Calculated properties

RPBE gives a 6-atom Ti cluster on clean beta-phase Mo2N(001) (lowest form found, unreacted with the surface) (remark: the same calculation in r2SCAN+rVV10 missed its lab check; rests on an intact structure that is metastable against reacting with the surface) a binding energy per atom relative to isolated adatoms (positive = bound) of 0.69 eV, a single-atom removal energy, referenced to an isolated adatom on the surface of 0.98 eV, an E_f/atom, referenced to the bulk metal of 0.28 eV, a mean adsorption energy per atom relative to free atoms (positive = exothermic) of 4.53 eV, an energy required to break up into separate 4- and 2-atom clusters on the surface of 0.98 eV and an energy required to break up into separate 3- and 3-atom clusters on the surface of 1.32 eV.
r²SCAN with spin–orbit coupling gives ZrTe (P-6m2) (r2SCAN structure) (remark: its Fermi surface is small, so slight doping could change this greatly) a product of bulk resistivity and electron mean free path for current along a, with constant mean free path of 208 ×10⁻¹⁶ Ω m², a (ρ₀λ)_c, constant mean free path of 137 ×10⁻¹⁶ Ω m² and a product of bulk resistivity and electron mean free path ρ0λ (constant λ, conductivity averaged over directions) of 177 ×10⁻¹⁶ Ω m².
hybrid DFT (HSE06) gives Li2PtH2 (Immm) (r2SCAN structure, axes a < b < c) a Sharvin conductance per unit area through the (111) plane of 0.352 ×10¹⁵ S/m².
rev-vdW-DF2 gives RuCp2 adsorbed on Ru(0001) precovered with 7.5 NH per nm² (1.59 nm² cell) (remark: this method missed its lab check on clean surfaces; it binds differently on the clean surface) an E_ads − E_ads(clean surface), positive if weaker of 0.35 eV.
DFT (r2SCAN) predicts that an O atom (bonded to 2 In, 1 Ga and 1 Zn; 2.78 Å from the defect) at an O vacancy holding one H (charge +1; as H on metal; the missing O was bonded to 3 In and 1 Zn; nearest metals In at 2.1 Å, In at 2.1 Å, In at 2.5 Å, Zn at 2.7 Å and Ga at 3.1 Å) in a-InGaZnO4 cooled at a rate of 3 × 10¹² K/s (remark: not checked against measurements; a learned potential made the glass; without the cell's charged background, about 0.2 eV higher per unit of positive charge; with the core hole its sign may differ) has a ΔEB(O 1s, initial state) with respect to the pristine-film O average of -0.26 eV and an initial-state O 1s core-level binding energy shift relative to the same atom in the defect-free structure of 0.08 eV.
RPBE//r²SCAN+rVV10 predicts that the reaction O-H* + Si(nPr)Cl3 → O-SiCl3* + C3H8 (first ligand exchange) on hydroxylated α-cristobalite SiO2(101) with 4.9 single silanols per nm² (1.63 nm² cell) (remark: r2SCAN+rVV10 missed its lab check on barriers) has an activation energy from the adsorbed state of 2.25 eV, a transition state energy with respect to the isolated reactants of 2.60 eV, an activation energy of the reverse reaction starting from the adsorbed products of 3.18 eV and an overall barrier height, largest energy difference between any state and a later, higher one, counting desorption of 2.60 eV.
transition-state theory on HSE06-D3(BJ) on r²SCAN+rVV10 geometries gives one H2 molecule on free-standing monolayer h-BN with a four-atom hole (one N and its three neighbours) whose 6 rim atoms each carry one H (remark: not checked against measurements; rough, by a factor of ten or more; no tunnelling) a log10 of the permeation rate per pore in s⁻¹ from the gas at 1 bar and 25 °C of -0.3 and a log10 of the permeation rate per pore in s⁻¹ from the gas at 1 bar and 400 °C of 4.1.
LDA on r²SCAN geometries gives the coherent twin boundary on (111) in ZnTe (F-43m) (a rotation twin, under 3% compressive strain along the plane's normal, counting the work against that constant stress) (remark: not checked against measurements) a planar fault energy of 16.6 mJ/m².
PBE0-D3(BJ)//ωB97X-D3(BJ) predicts that the gas-phase ligand-exchange reaction Pt(CH2CHCH2)2 + Zn(C2H5)2 → Pt(CH2CHCH2)(C2H5) + Zn(CH2CHCH2)(C2H5) (remark: not checked against measurements) has an enthalpy of reaction at 298 K of 94.3 kJ/mol.
DFT (r2SCAN) gives an O atom (bonded to 1 In and 3 Zn; 3.32 Å from the defect) at interstitial H (charge -1; as H on metal; nearest metals In at 1.8 Å, Zn at 2.3 Å, Zn at 2.7 Å, Zn at 2.9 Å and Zn at 3.0 Å) in amorphous indium zinc oxide with an atomic In:Zn ratio of 1:1 (remark: such values missed their lab check; a learned potential made the glass; usually not the lowest form at this charge; includes a lasting rearrangement of the glass) a ¹⁷O quadrupolar coupling constant C_Q of 2.54 MHz and an EFG tensor asymmetry of 0.16.
RPBE gives cobalt cluster containing 5 atoms, supported on rhodium(111) (lowest form found, unreacted with the surface) (remark: the same calculation in r2SCAN+rVV10 missed its lab check) a binding energy per atom relative to isolated adatoms (positive = bound) of 0.52 eV, an E_f/atom, referenced to the bulk metal of 0.64 eV, a mean adsorption energy per atom relative to free atoms (positive = exothermic) of 3.71 eV and an energy required to break up into separate 3- and 2-atom clusters on the surface of 1.03 eV.
DFT (r2SCAN) predicts that a chromium interstitial defect in ferroelectric orthorhombic ZrO2 (remark: this charge state isn't settled) has a r_min(Cr–O), charge state q = 0 of 1.95 angstrom.
r²SCAN+rVV10 predicts that the reaction Si-CH3 + HCl → Si-Cl + CH4 of one molecule with one Si-CH3 bond in hydrogenated amorphous silicon carbide (SiC:H) with 42% H (modelled as Si40C44H60) (at one 1.89 Å bond picked as typical, with the attacked Si bonded to 4 C, and the leaving C to 3 H and 1 Si at angles of 111°, 111° and 112° to the bond, in the product) (remark: the glass is a bond-switching model) has a partial charge of the attacked silicon from Bader analysis of 2.74 e and a partial charge (Bader) on the molecule's Cl of -0.77 e.
HSE06 + Boltzmann transport with a constant mean free path predicts that Cu2As (P4/nmm) (r2SCAN structure) (remark: not checked against measurements) has a [ρ(B) − ρ(0)]/ρ(0) (orbital, B ⊥ J, mean of three axes, Bλ = 100 T nm) of 1.1 %, a [ρ(B) − ρ(0)]/ρ(0) (orbital, B ⊥ J, mean of three axes, Bλ = 1000 T nm) of 31 %, an orbital magnetoresistance with field parallel to current (average of three axes, B times mean free path = 100 T nm) of 0.46 % and an orbital magnetoresistance with field parallel to current (average of three axes, B times mean free path = 1000 T nm) of 13 %.
transition-state theory on optB88-vdW//r²SCAN+rVV10 predicts that the reaction O-H* + RuCp2 → O-Ru(C5H5)* + CpH (RuCp2 = bis(cyclopentadienyl)ruthenium) on β-Si3N4(0001) surface with OH and NH densities of 6.0 and 6.0 nm⁻², respectively (1.50 nm² cell, gas at 10 Pa) (remark: r2SCAN+rVV10 missed its lab check on sticking probabilities; the slab has a lower form) has an Arrhenius activation energy for reaction from the adsorbed state (250 °C) of 1.63 eV, a log10 of the rate constant from the adsorbed state in s⁻¹ at 250 °C of -3.1, a log10 kr (reverse reaction, kr in s⁻¹) at 250 °C of 7.5 and a log10 of the reactive sticking coefficient at 250 °C of -15.5.
RPBE//r²SCAN+rVV10 predicts that the reaction Hf(NEtMe)4 → Hf(NEtMe)3* + NEtMe* (dissociative adsorption) on adsorbate-free Si(100) reconstructed p(2×2) with buckled dimers (1.18 nm² cell) (remark: r2SCAN+rVV10 missed its lab check on barriers; a higher saddle may lie on the way; a lower path may exist; crowded by its periodic images; other bonds change too; the saddle may be that of another motion) has a reverse barrier height Eb,rev of 1.22 eV.
HSE06 + Boltzmann transport with a constant mean free path gives CsCl-type LuCd (Pm-3m) (r2SCAN structure) (remark: not checked against measurements) a [ρ(B) − ρ(0)]/ρ(0) (orbital, B ⊥ J, mean of three axes, Bλ = 100 T nm) of 1.3 %, a [ρ(B) − ρ(0)]/ρ(0) (orbital, B ⊥ J, mean of three axes, Bλ = 1000 T nm) of 23 %, an orbital magnetoresistance with field parallel to current (average of three axes, B times mean free path = 100 T nm) of 0.18 % and an orbital magnetoresistance with field parallel to current (average of three axes, B times mean free path = 1000 T nm) of 3.5 %.
ωB97M-V//ωB97X-D3(BJ) gives the gas-phase dissociation aniline⁺ → C6H6N (SMILES [NH]c1ccccc1) + H⁺ (remark: not checked against measurements) a fragmentation energy at 0 K of 9.77 eV.
r²SCAN-D4//ωB97X-D3(BJ) predicts that electron-impact ion-pair formation from gas-phase RuF(CO)2 producing RuF(CO)⁻ and CO⁺ (remark: not checked against measurements) has a thermochemical reaction threshold ΔE(0 K) of 14.14 eV.
DFT-PBEsol predicts that randomly placed interstitial N atoms in CuAl2 (I4/mcm) (11.9 per 100 lattice sites) (remark: a cell changed shape, which a film might not allow) has a density of states at the Fermi level of 0.27 states/(eV atom).
DFT-PBEsol gives randomly placed P atoms on Ir sites in Ir (Fm-3m) (2.9 per 100 lattice sites) an RMS atomic displacement from lattice sites of 0.08 angstrom and a largest principal strain against the perfect crystal at equal volume (in any cell, uncertain by up to 2 points) of 0.2 %.
r²SCAN-D4//ωB97X-D3(BJ) gives the reactant complex (RC) of HfCl4(g) + Si(OOH)(OSiH3)3(g) → Hf(OOSi(OSiH3)3)Cl3(g) + HCl(g) (singlet; second reactant: a molecular model of a hydroperoxide; surface modeled: silica) (remark: not checked against measurements) a H(298 K) − ΣH(free reactants, 298 K) of -72.0 kJ/mol.
DD-r²SCAN gives a defect pair of nitrogen substituting for oxygen and fluorine substituting for oxygen in sapphire (Al2O3) (in its lowest form at each charge) (remark: the supercell may bias an open shell's anisotropy; not checked against measurements) a biaxial strain coefficient of the formation energy ((001) plane, tensile strain positive) in charge state +1, Fermi energy at the valence-band maximum of -21 meV/%, a lowest slope of formation energy vs. tensile strain among defect orientations, uniaxial stress along [100], charge +1, Fermi level at the valence band maximum of -57 meV/% and a formation energy change per unit tensile strain under [100] uniaxial stress, highest value over orientations, q = +1, EF at the valence band maximum of 21 meV/%.
r²SCAN+rVV10 predicts that atomic Cl adsorbed on Pt(111), with a quarter layer of O in fcc hollows (2×2) (coverage 0.94 per nm²) (remark: not checked against measurements; the program warned about an electronic state) has an E_slab+ads − E_slab − E_ads,free of -2.67 eV and an energy of adsorption from half an isolated Cl2 molecule of -1.36 eV.
HSE06 on r²SCAN geometries gives an H atom (neighbours Ga at 1.57 Å (which has 3 O); nearest O at 2.62 and 2.78 Å) at an O vacancy holding one H (charge 0; as H on metal; the missing O was bonded to 1 Ga and 2 Zn; nearest metals Ga at 1.6 Å, Zn at 2.1 Å, Zn at 2.9 Å, Zn at 3.1 Å and Zn at 3.5 Å) in amorphous gallium zinc oxide with an atomic Ga:Zn ratio of 1:5 (remark: not checked against measurements; a learned potential made the glass; this form is never the stable one in HSE06) an isotropic hyperfine constant A_iso of ¹H of 17.3 MHz, a principal hyperfine parameter Aii of ¹H (smallest in magnitude) of 14.5 MHz, an intermediate-magnitude principal value of the ¹H hyperfine tensor of 15.4 MHz and a largest-magnitude eigenvalue of the ¹H hyperfine matrix of 21.9 MHz.
optB88-vdW//rev-vdW-DF2 gives splitting of CH3N(CH)CHCHNCH3* into CH3NCHCH* + CH3NCH* on the mixed cobalt/silicon-terminated CoSi(100) surface (remark: the same calculation in rev-vdW-DF2 missed its lab check) an ETS − EIS, with the adsorbed reactant as initial state of 1.18 eV.
r²SCAN with HSE06 band edges + a polaron self-interaction correction predicts that gallium substituting for zirconium in HfZrO4 (P-1) (an ordered alloy, in the growth that favours it most, with chemical potentials relative to the elements of -3.57 eV for Ga and -9.04 eV for Zr) (remark: not checked against measurements) has a charge-state 0 formation energy (EF at the VB maximum) of 2.51 eV.
ωB97X-D3(BJ) gives the gas-phase oxidative addition of CH3CH2I to Ru(dmbd)(CO)2 to give Ru(C2H5)(dmbd)I(CO)2 (dmbd: 2,3-dimethylbutadiene) a Hirshfeld partial charge on the Ru atom of the first reactant of 0.30 e, a d(C–I) of the reacting bond in the second reactant of 2.13 angstrom, a BO_Mayer(C–I) of the reacting bond in reactant 2 of 1.03 and a reaction-site C charge in the second reactant from Hirshfeld population analysis of -0.08 e.
PBEsol + transition-state theory with r²SCAN vibrations gives an adsorbed Ni atom on Si-terminated NiSi(101) (MnP type) (top atoms shifted to the lowest form found in the cut's own cell) (remark: the same calculation in r2SCAN missed its lab check on pure metals' adatoms; may depend on the cell's size; this form of the face wouldn't be stable in equilibrium) a log10 of the defect diffusion coefficient in cm²/s at 300 °C perpendicular to [010] of -13.8.
LC-ωPBE-D3(BJ)/SMD//B3LYP-D4 predicts that Ge-H bond breaking on germanium with H2O as the attacking species (Ge(GeH3)3-H cluster, aq.) (3 further explicit waters, in pure water, direct path with no adduct) (remark: this method missed its lab check; ωB97M-V's barriers for Ge and SiGe are far above those from measured etch rates) has a largest free energy barrier at 25 °C measured from the reactants or any preceding minimum of 199.7 kJ/mol and a log10(k_Eyring/s⁻¹) per bond at 25 °C in pure water of -22.2.
scalar-relativistic r²SCAN gives an isolated Sc⁰–In⁰ atom pair (lowest electronic state found) (remark: the basis may hold a barely bound electron too tightly) a highest occupied orbital eigenvalue εH at 0.25 Å of -0.88 eV.
HSE06 on r²SCAN+rVV10 geometries predicts that brookite TiO2(100) (Pbca, free-standing slab, 6 cation layers) (indexed on a 9.2 × 5.4 × 5.1 Å cell, bare) (remark: not checked against measurements; the k-mesh can miss a band edge) has an average ionization potential of the two surfaces of 8.87 eV, a mean electron affinity of the two faces of 4.99 eV and a calculated band gap (counting any surface states) of 3.88 eV.